Simulation summary

4H-SiC (P63mc) with Sn on 2.78% of the Si sites (1.3×10²¹ cm⁻³), periodic array of neutral dopants, site beside 4 C (hexagonal), at the undoped r2SCAN lattice, site symmetry 3m, no spin-orbit coupling / r2SCAN (remark: not checked against measurements; another form is close in energy, and other methods may prefer it) / dopant scattering strength for electrons 0.40 eV from the band edge at scattering vector 0.79 Å⁻¹, as rms matrix element times cell volume: 10 eV Å³
α-cristobalite SiO2(101) with 2.4 OSiMe3 and 2.4 OH per nm², C atom (in C2H4O2; bonded to 3 H and C) of reacted acetic acid (turned into C3H7O2 (with CH3 from the slab, on Si)), coverage 0.61 per nm² / PBEsol ΔSCF on r²SCAN+rVV10 geometries (remark: not checked against measurements; one of several forms of this termination; other products may be lower) / BE(C 1s) − BE(C 1s, C bonded to 3 H and C in AcOH gas): -1.74 eV
bare Ge(111), with adatoms and rest atoms (2×2) / r²SCAN+rVV10 (remark: a thin slab's edges, which may be those of its other face) / E_VBM − E_vac: -4.66 eV / conduction band minimum relative to the vacuum level: -4.33 eV
bare (0001) face of ruthenium, reaction [C5H14NSi]* + Ti(NMe2)4 → NMe2* + [C5H14NSi]Ti(NMe2)3* (Ti(NMe2)4 = tetrakis(dimethylamido)titanium) at a full inhibitor layer of (dimethylamino)trimethylsilane (bound by SiMe3(NMe2) → SiC5H14N* + ½ H2; 1.9 per nm²), 1.57 nm² cell / optB88-vdW//r²SCAN+rVV10 (remark: not checked against measurements) / reaction energy before product desorption, relative to the separated reactants: -0.04 eV
Y6Pt13Al4 in Im-3m, r2SCAN structure / HSE06 / ballistic-limit conductance per cross-sectional area, current crossing the (001) plane: 0.239 ×10¹⁵ S/m² / ballistic-limit conductance per cross-sectional area, current crossing the (110) plane: 0.239 ×10¹⁵ S/m² / ballistic-limit conductance per cross-sectional area, current crossing the (111) plane: 0.240 ×10¹⁵ S/m²
amorphous silicon oxycarbide with 9% C and no H (modelled as Si42C10O64), reaction Si-O + HCl → Si-Cl + H-O of one molecule with one Si-O bond, at one 1.66 Å bond picked as typical, with the attacked Si bonded to 3 O and 1 C, and the leaving O to 2 Si at an angle of 129° to the bond / transition-state theory on r²SCAN+rVV10 (remark: not checked against measurements; the glass is a bond-switching model; may be several orders of magnitude too high; no tunnelling or back reaction) / log10 of the reaction rate constant k in s⁻¹ at 25 °C, starting from the molecular precursor state beside the bond: -26.1 / lg r at 25 °C (reaction frequency r per bond in s⁻¹, gas uptake equilibrated at 1 bar): -26.4
α-AlF3(01-12) at the pentacoordinated surface site, reaction Al* + 3 F* + 2 NH3(g) → Al vacancy + AlF3(NH3)2(g) at a top Al atom (originally bonded to 5 F), 1.92 nm² cell / rev-vdW-DF2//r²SCAN+rVV10 (remark: not checked against measurements) / energy of the overall reaction per atom removed: 2.21 eV
gaseous TMCTS, name: 2,4,6,8-tetramethylcyclotetrasiloxane / ωB97M-V//ωB97X-D3(BJ) / energy change of the cation on relaxation from the neutral geometry: -0.84 eV
Gd-doped tetragonal (P42/nmc) Hf0.5Zr0.5O2 with Gd on 6.25% of cation sites and compensating vacancies on 1.56% of O sites, clamped to the polar phase's (001) plane at +3% biaxial strain, in its own lowest orientation, one quasi-random Hf15Zr15Gd2O63 cell / LDA (remark: not checked against measurements; the tetragonal cell is distorted, and is tetragonal only on average) / mean optical dielectric constant: 5.21
GaP, Na at the Ga position (Na_Ga), charge -2, no free-carrier scattering, 1e20 defects/cm³ / HSE06 (partly with r²SCAN force constants) + T-matrix and Boltzmann transport (remark: the same calculation in r2SCAN missed its lab check on dopants that give free carriers) / average inverse relaxation time for phonon-defect scattering at 0.5 THz (mass term only): 0.0039 ns⁻¹ / average inverse relaxation time for phonon-defect scattering at 1 THz (mass term only): 0.065 ns⁻¹ / average inverse relaxation time for phonon-defect scattering at 1.5 THz (mass term only): 0.36 ns⁻¹ / average inverse relaxation time for phonon-defect scattering at 2 THz (mass term only): 1.3 ns⁻¹ / average inverse relaxation time for phonon-defect scattering at 3 THz (mass term only): 12 ns⁻¹
AlN in P63mc, (01-12) cleavage, wurtzite structure, a corrugated cut whose sides interlock by 0.61 Å, with N outermost on both sides / r²SCAN+rVV10 on r²SCAN geometries (remark: not checked against measurements; may depend on the slab's thickness; this cut was chosen for its relaxed work, and a flat one may break fewer bonds) / rigid decohesion energy (sum over both surfaces, no relaxation): 9.49 J m-2
gas-phase reaction SrMe2 → SrMe + Me / r²SCAN-D4//PBE0-D3(BJ) (remark: not checked against measurements) / bond dissociation enthalpy at 298 K: 175.8 kJ mol⁻¹
gaseous HfCp2(OMe)2, name: bis(cyclopentadienyl)dimethoxohafnium / ωB97M-V//ωB97X-D3(BJ) / C 2p contribution to the orbital from which the electron is removed in vertical ionisation: 78 % / O 2p contribution to the orbital from which the electron is removed in vertical ionisation: 14 % / Hf 5d contribution to the orbital from which the electron is removed in vertical ionisation: 4 % / rms radius of the orbital vacated by ionization without geometry relaxation: 2.6 angstrom
gas-phase dissociative electron attachment e⁻ + GeH3(OSiMe3) → GeH3⁻ + OSiMe3 / PBE0-D3(BJ)//ωB97X-D3(BJ) (remark: not checked against measurements) / thermodynamic threshold energy at 0 K: 2.67 eV
e + GeH2(C2H3) → GeH2⁻ + C2H3 (dissociative attachment, gas phase) / r²SCAN-D4//ωB97X-D3(BJ) (remark: not checked against measurements) / thermodynamic threshold energy at 0 K: 1.32 eV
gaseous AlBr3(OMe2), name: tribromo(dimethyl ether)aluminium / ωB97X-D3(BJ) / largest angle subtended at Al by Br and O: 104 °
a free-standing (101) film of 8 cation layers cut from polar orthorhombic (Pca21) HfO2, polar axis c, 1×2 cell, with 1 × (OH⁻ added on the positive face and H⁺ added on the negative face) per 73 Å² cell / r²SCAN on r²SCAN+rVV10 geometries (remark: not checked against measurements; sensitive to the arrangement of H) / difference in vacuum energy level, positively poled face minus negatively poled face: -0.93 eV
gas-phase ion-pair formation e⁻ + BMeBr2 → BBr2⁺ + CH3⁻ + e⁻ / r²SCAN-D4//ωB97X-D3(BJ) (remark: not checked against measurements) / thermodynamic threshold energy at 0 K: 11.49 eV
B solute at the Σ5(310)[001] STGB in bcc Mo, one solute atom per 0.78 nm² / r2SCAN (remark: this method missed its lab check) / lowest segregation energy, referenced to an interstitial site in bulk Mo (negative values favour segregation): -3.37 eV
gaseous TaF⁺, quartet, cation of: tantalum monofluoride / B2GP-PLYP-D3(BJ)//ωB97X-D3(BJ) (remark: the doublet is spin-contaminated, so the true gap may differ much) / doublet–quartet electronic energy gap (E_D − E_Q): 0.37 eV
amorphous Si3N4 surface with 4.3 NH2 nm⁻² and 4.3 NH nm⁻², reaction MoCl5 → MoCl5* (in which the surface's Si-N bond parts), 1.16 nm² cell, gas at 10 Pa / transition-state theory on rev-vdW-DF2//r²SCAN+rVV10 (remark: this method missed its lab check on sticking probabilities; includes a surface proton's move; its edge-sharing tetrahedra may be unusually reactive; one patch of a glass that a learned potential made; the product can fall back, so it assumes a further step that takes 1 s; the slab has a lower form; with estimated vibrations) / log₁₀ of the net reaction rate per surface site (s⁻¹) at 150 °C, side reactions ignored: -8.8 / log₁₀ of the net reaction rate per surface site (s⁻¹) at 250 °C, side reactions ignored: -7.1 / log₁₀ of the net reaction rate per surface site (s⁻¹) at 350 °C, side reactions ignored: -5.9 / log₁₀ of the net reaction rate per surface site (s⁻¹) at 450 °C, side reactions ignored: -5.2
one cesium atom on an unsupported 1H-MoS2 monolayer with a pair of sulfur vacancies stacked directly above one another in the two faces, at the transition state for passing through / r²SCAN+rVV10 / atom–sheet distance, measured from the sheet's mid-plane: 0.00 angstrom / q_Bader(Cs): 0.50 e / Hirshfeld magnetic moment of Cs: 0.26 μB / total magnetic moment: 3 μB / shortest cesium–molybdenum distance: 2.61 angstrom / shortest cesium–sulfur distance: 3.32 angstrom
*CCHCHCHC → *CCHCHCC + *H on the Al/Sc-terminated Al3Sc(111) facet / optB88-vdW//rev-vdW-DF2 (remark: not checked against measurements) / reaction energy for separately adsorbed reactants and products: 0.42 eV
IrBr(CO)2⁻ + CO channel of dissociative attachment to IrBr(CO)3 in the gas phase / r²SCAN-D4//ωB97X-D3(BJ) (remark: not checked against measurements) / thermodynamic threshold energy at 0 K: -0.60 eV